r²SCAN + T-matrix and Boltzmann transport predicts that the Mg_C defect in 3C-SiC (defect charge +4, off-center Mg resembling an interstitial next to a vacancy, scattering by free carriers excluded, 1e20 defects per cm³) (remark: this method missed its lab check on dopants that give free carriers; the defect's scattering is probably a little low) has a mean phonon-defect scattering rate from the force-constant change alone (2 THz) of 0.86 ns⁻¹, a mean phonon-defect scattering rate from the force-constant change alone (3 THz) of 7.8 ns⁻¹, a mean phonon-defect scattering rate from the force-constant change alone (4 THz) of 120 ns⁻¹, a mean phonon-defect scattering rate from the force-constant change alone (6 THz) of 140 ns⁻¹, a mean phonon-defect scattering rate from the force-constant change alone (8 THz) of 160 ns⁻¹ and a mean phonon-defect scattering rate from the force-constant change alone (12 THz) of 160 ns⁻¹.
PBEsol (partly with r²SCAN force constants) + T-matrix and Boltzmann transport gives the Sb_Al defect in corundum (Al2O3) (q = +2, defect density 1×10²⁰ cm⁻³, without phonon-carrier scattering) (remark: the same calculation in r2SCAN missed its lab check on dopants that give free carriers; the defect's scattering is probably a little low) a mean phonon-defect scattering rate from the force-constant change alone (2 THz) of 0.19 ns⁻¹, a mean phonon-defect scattering rate from the force-constant change alone (3 THz) of 1.1 ns⁻¹, a mean phonon-defect scattering rate from the force-constant change alone (4 THz) of 4.0 ns⁻¹, a mean phonon-defect scattering rate from the force-constant change alone (6 THz) of 30 ns⁻¹, a mean phonon-defect scattering rate from the force-constant change alone (8 THz) of 79 ns⁻¹ and a mean phonon-defect scattering rate from the force-constant change alone (12 THz) of 140 ns⁻¹.
PBEsol (partly with r²SCAN force constants) + T-matrix and Boltzmann transport gives the Mg_In defect in zincblende InAs (q = -1, defect density 1×10²⁰ cm⁻³, without phonon-carrier scattering) (remark: the same calculation in r2SCAN missed its lab check on dopants that give free carriers; the defect's scattering is probably a little low; the change in the bonds probably reaches beyond the atoms calculated; the host's gap nearly or wholly closes in this functional) a mean phonon-defect scattering rate from the force-constant change alone (0.5 THz) of 0.054 ns⁻¹, a mean phonon-defect scattering rate from the force-constant change alone (1 THz) of 2.6 ns⁻¹, a mean phonon-defect scattering rate from the force-constant change alone (1.5 THz) of 22 ns⁻¹ and a mean phonon-defect scattering rate from the force-constant change alone (2 THz) of 18 ns⁻¹.
PBEsol (partly with r²SCAN force constants) + T-matrix and Boltzmann transport predicts that the Zn_i defect in B1 MgO (q = +2, defect density 1×10²⁰ cm⁻³, without phonon-carrier scattering) (remark: the same calculation in r2SCAN missed its lab check on dopants that give free carriers; the defect's scattering is probably a little low) has a mean phonon-defect scattering rate from the force-constant change alone (2 THz) of 560 ns⁻¹, a mean phonon-defect scattering rate from the force-constant change alone (3 THz) of 590 ns⁻¹, a mean phonon-defect scattering rate from the force-constant change alone (4 THz) of 580 ns⁻¹, a mean phonon-defect scattering rate from the force-constant change alone (6 THz) of 320 ns⁻¹, a mean phonon-defect scattering rate from the force-constant change alone (8 THz) of 200 ns⁻¹ and a mean phonon-defect scattering rate from the force-constant change alone (12 THz) of 320 ns⁻¹.
PBEsol (partly with r²SCAN force constants) + T-matrix and Boltzmann transport predicts that W on B's site in cubic BAs (F-43m) (charge -1, W relaxed off the site, like an interstitial beside a vacancy, no free-carrier scattering, 1e20 defects/cm³) (remark: the same calculation in r2SCAN missed its lab check on dopants that give free carriers; rough, as its electronic state depends on the k-points; sensitive to a small gap between the defect's levels) has a mean phonon-defect scattering rate from the force-constant change alone (1.5 THz) of 7.5 ns⁻¹, a mean phonon-defect scattering rate from the force-constant change alone (2 THz) of 270 ns⁻¹, a mean phonon-defect scattering rate from the force-constant change alone (3 THz) of 160 ns⁻¹, a mean phonon-defect scattering rate from the force-constant change alone (4 THz) of 140 ns⁻¹, a mean phonon-defect scattering rate from the force-constant change alone (6 THz) of 160 ns⁻¹ and a mean phonon-defect scattering rate from the force-constant change alone (8 THz) of 120 ns⁻¹.
r²SCAN + T-matrix and Boltzmann transport predicts that Na on C's site in C (Fd-3m) (neutral, 3 unpaired electrons, 1e20 defects/cm³) (remark: this method missed its lab check; leaves out scattering by the defect's spin or reorientation; rough, as a distortion around the defect is nearly unstable) has a mean phonon-defect scattering rate from the force-constant change alone (4 THz) of 690 ns⁻¹, a mean phonon-defect scattering rate from the force-constant change alone (6 THz) of 27 ns⁻¹, a mean phonon-defect scattering rate from the force-constant change alone (8 THz) of 18 ns⁻¹, a mean phonon-defect scattering rate from the force-constant change alone (12 THz) of 51 ns⁻¹, a mean phonon-defect scattering rate from the force-constant change alone (16 THz) of 130 ns⁻¹ and a mean phonon-defect scattering rate from the force-constant change alone (24 THz) of 110 ns⁻¹.
r²SCAN + T-matrix and Boltzmann transport predicts that interstitial H in β-Si3N4 (P63/m) (charge -1, no free-carrier scattering, 1e20 defects/cm³) (remark: this method missed its lab check on dopants that give free carriers; the defect's scattering is probably a little low; this method makes the pure crystal's conductivity far too high) has a mean phonon-defect scattering rate from the force-constant change alone (2 THz) of 0.31 ns⁻¹, a mean phonon-defect scattering rate from the force-constant change alone (3 THz) of 3.0 ns⁻¹, a mean phonon-defect scattering rate from the force-constant change alone (4 THz) of 4.5 ns⁻¹, a mean phonon-defect scattering rate from the force-constant change alone (6 THz) of 33 ns⁻¹, a mean phonon-defect scattering rate from the force-constant change alone (8 THz) of 63 ns⁻¹ and a mean phonon-defect scattering rate from the force-constant change alone (12 THz) of 78 ns⁻¹.
HSE06 (partly with r²SCAN force constants) + T-matrix and Boltzmann transport gives the As_B defect in c-BP (neutral defects at 1e20 cm⁻³) (remark: the same calculation in r2SCAN missed its lab check; rough, as its electronic state depends on the k-points; the force constants are rough) a mean phonon-defect scattering rate from the force-constant change alone (1.5 THz) of 0.21 ns⁻¹, a mean phonon-defect scattering rate from the force-constant change alone (2 THz) of 0.77 ns⁻¹, a mean phonon-defect scattering rate from the force-constant change alone (3 THz) of 6.3 ns⁻¹, a mean phonon-defect scattering rate from the force-constant change alone (4 THz) of 100 ns⁻¹, a mean phonon-defect scattering rate from the force-constant change alone (6 THz) of 90 ns⁻¹ and a mean phonon-defect scattering rate from the force-constant change alone (8 THz) of 110 ns⁻¹.
r²SCAN + T-matrix and Boltzmann transport predicts that the Li_Zn defect in zinc indium gallium oxide (ZnInGaO4) (R3m) (ordered structure, -1 charge state, defect concentration 1×10²⁰ cm⁻³, electron-phonon scattering neglected) (remark: this method missed its lab check on dopants that give free carriers; the defect's scattering is probably a little low; the real, disordered material conducts heat much less well) has a mean phonon-defect scattering rate from the force-constant change alone (0.5 THz) of 0.0017 ns⁻¹, a mean phonon-defect scattering rate from the force-constant change alone (1 THz) of 0.035 ns⁻¹, a mean phonon-defect scattering rate from the force-constant change alone (1.5 THz) of 0.22 ns⁻¹, a mean phonon-defect scattering rate from the force-constant change alone (2 THz) of 1.2 ns⁻¹, a mean phonon-defect scattering rate from the force-constant change alone (3 THz) of 17 ns⁻¹ and a mean phonon-defect scattering rate from the force-constant change alone (4 THz) of 43 ns⁻¹.
HSE06 (partly with r²SCAN force constants) + T-matrix and Boltzmann transport gives the Fe_i defect in zincblende GaAs (F-43m) (charge state 0, 2 unpaired spins, defect concentration 1e20 cm⁻³) (remark: the same calculation in r2SCAN missed its lab check; leaves out scattering by the defect's spin or reorientation) a mean phonon-defect scattering rate from the force-constant change alone (0.5 THz) of 0.018 ns⁻¹, a mean phonon-defect scattering rate from the force-constant change alone (1 THz) of 0.33 ns⁻¹, a mean phonon-defect scattering rate from the force-constant change alone (1.5 THz) of 2.7 ns⁻¹, a mean phonon-defect scattering rate from the force-constant change alone (2 THz) of 22 ns⁻¹, a mean phonon-defect scattering rate from the force-constant change alone (3 THz) of 31 ns⁻¹ and a mean phonon-defect scattering rate from the force-constant change alone (4 THz) of 7.1 ns⁻¹.
PBEsol (partly with r²SCAN force constants) + T-matrix and Boltzmann transport gives the Zn_Si defect in diamond cubic Si (q = -2, defect density 1×10²⁰ cm⁻³, without phonon-carrier scattering) (remark: the same calculation in r2SCAN missed its lab check on dopants that give free carriers) a mean phonon-defect scattering rate from the force-constant change alone (1 THz) of 0.065 ns⁻¹, a mean phonon-defect scattering rate from the force-constant change alone (1.5 THz) of 0.35 ns⁻¹, a mean phonon-defect scattering rate from the force-constant change alone (2 THz) of 1.3 ns⁻¹, a mean phonon-defect scattering rate from the force-constant change alone (3 THz) of 65 ns⁻¹, a mean phonon-defect scattering rate from the force-constant change alone (4 THz) of 100 ns⁻¹ and a mean phonon-defect scattering rate from the force-constant change alone (6 THz) of 64 ns⁻¹.
PBEsol (partly with r²SCAN force constants) + T-matrix and Boltzmann transport gives the N_O defect in bixbyite In2O3 (charge state +3, 2 unpaired electrons, off-center N, free-carrier scattering neglected, defect concentration 1 × 10²⁰ cm⁻³) (remark: the same calculation in r2SCAN missed its lab check on dopants that give free carriers; the defect's scattering is probably a little low; leaves out scattering by the defect's spin or reorientation; rough, as an atom is too loosely held to be harmonic) a mean phonon-defect scattering rate from the force-constant change alone (0.5 THz) of 1.4 ns⁻¹, a mean phonon-defect scattering rate from the force-constant change alone (1 THz) of 69 ns⁻¹, a mean phonon-defect scattering rate from the force-constant change alone (1.5 THz) of 130 ns⁻¹, a mean phonon-defect scattering rate from the force-constant change alone (2 THz) of 54 ns⁻¹, a mean phonon-defect scattering rate from the force-constant change alone (3 THz) of 110 ns⁻¹ and a mean phonon-defect scattering rate from the force-constant change alone (4 THz) of 100 ns⁻¹.
HSE06 (partly with r²SCAN force constants) + T-matrix and Boltzmann transport gives the Fe_Ge defect in zincblende GeSi (F-43m) (ordered host, 1×10²⁰ defects per cm³ in charge state 0) (remark: the same calculation in r2SCAN missed its lab check; from a small supercell, whose images affect the defect strongly; the real, disordered material conducts heat much less well) a mean phonon-defect scattering rate from the force-constant change alone (0.5 THz) of 0.011 ns⁻¹, a mean phonon-defect scattering rate from the force-constant change alone (1 THz) of 0.18 ns⁻¹, a mean phonon-defect scattering rate from the force-constant change alone (1.5 THz) of 0.97 ns⁻¹, a mean phonon-defect scattering rate from the force-constant change alone (2 THz) of 3.6 ns⁻¹, a mean phonon-defect scattering rate from the force-constant change alone (3 THz) of 33 ns⁻¹ and a mean phonon-defect scattering rate from the force-constant change alone (4 THz) of 35 ns⁻¹.
r²SCAN + T-matrix and Boltzmann transport gives the Al_i defect in BN (F-43m) (q = +3, defect density 1×10²⁰ cm⁻³, without phonon-carrier scattering) (remark: this method missed its lab check on dopants that give free carriers; the defect's scattering is probably a little low) a mean phonon-defect scattering rate from the force-constant change alone (3 THz) of 0.42 ns⁻¹, a mean phonon-defect scattering rate from the force-constant change alone (4 THz) of 1.3 ns⁻¹, a mean phonon-defect scattering rate from the force-constant change alone (6 THz) of 7.2 ns⁻¹, a mean phonon-defect scattering rate from the force-constant change alone (8 THz) of 25 ns⁻¹, a mean phonon-defect scattering rate from the force-constant change alone (12 THz) of 230 ns⁻¹ and a mean phonon-defect scattering rate from the force-constant change alone (16 THz) of 270 ns⁻¹.
PBEsol (partly with r²SCAN force constants) + T-matrix and Boltzmann transport predicts that the Au_Al defect in wurtzite AlN (P6_3mc) (charge state +1, 3 unpaired electrons, free-carrier scattering neglected, defect concentration 1 × 10²⁰ cm⁻³) (remark: the same calculation in r2SCAN missed its lab check on dopants that give free carriers; the defect's scattering is probably a little low; leaves out scattering by the defect's spin or reorientation; from a small supercell, whose images affect the defect strongly) has a mean phonon-defect scattering rate from the force-constant change alone (2 THz) of 0.63 ns⁻¹, a mean phonon-defect scattering rate from the force-constant change alone (3 THz) of 4.2 ns⁻¹, a mean phonon-defect scattering rate from the force-constant change alone (4 THz) of 28 ns⁻¹, a mean phonon-defect scattering rate from the force-constant change alone (6 THz) of 130 ns⁻¹, a mean phonon-defect scattering rate from the force-constant change alone (8 THz) of 100 ns⁻¹ and a mean phonon-defect scattering rate from the force-constant change alone (12 THz) of 84 ns⁻¹.
r²SCAN + T-matrix and Boltzmann transport predicts that the In_Ga defect in corundum-type Ga2O3 (neutral defects at 1e20 cm⁻³) (remark: this method missed its lab check) has a mean phonon-defect scattering rate from the force-constant change alone (1.5 THz) of 0.14 ns⁻¹, a mean phonon-defect scattering rate from the force-constant change alone (2 THz) of 0.47 ns⁻¹, a mean phonon-defect scattering rate from the force-constant change alone (3 THz) of 3.4 ns⁻¹, a mean phonon-defect scattering rate from the force-constant change alone (4 THz) of 18 ns⁻¹, a mean phonon-defect scattering rate from the force-constant change alone (6 THz) of 10 ns⁻¹ and a mean phonon-defect scattering rate from the force-constant change alone (8 THz) of 27 ns⁻¹.
HSE06 (partly with r²SCAN force constants) + T-matrix and Boltzmann transport gives As on Zn's site in wurtzite ZnO (P63mc) (charge +1, no free-carrier scattering, 1e20 defects/cm³) (remark: the same calculation in r2SCAN missed its lab check on dopants that give free carriers; the defect's scattering is probably a little low) a mean phonon-defect scattering rate from the force-constant change alone (1.5 THz) of 25 ns⁻¹, a mean phonon-defect scattering rate from the force-constant change alone (2 THz) of 110 ns⁻¹, a mean phonon-defect scattering rate from the force-constant change alone (3 THz) of 72 ns⁻¹ and a mean phonon-defect scattering rate from the force-constant change alone (4 THz) of 77 ns⁻¹.
HSE06 (partly with r²SCAN force constants) + T-matrix and Boltzmann transport gives Ru on In's site in zinc-blende InP (F-43m) (charge +1, no free-carrier scattering, 1e20 defects/cm³) (remark: the same calculation in r2SCAN missed its lab check on dopants that give free carriers; the defect's scattering is probably a little low; from a small supercell, whose images affect the defect strongly) a mean phonon-defect scattering rate from the force-constant change alone (0.5 THz) of 0.0070 ns⁻¹, a mean phonon-defect scattering rate from the force-constant change alone (1 THz) of 0.25 ns⁻¹, a mean phonon-defect scattering rate from the force-constant change alone (1.5 THz) of 5.0 ns⁻¹, a mean phonon-defect scattering rate from the force-constant change alone (2 THz) of 30 ns⁻¹ and a mean phonon-defect scattering rate from the force-constant change alone (3 THz) of 36 ns⁻¹.